Simulation summary

| Formula | Space group | Functional | Frequency of the lowest Γ-point optical mode (negative values denote imaginary frequencies) [cm-1] |
|---|---|---|---|
| monoclinic GaBr | C2/m, No. 12 | LDA | 24.83 |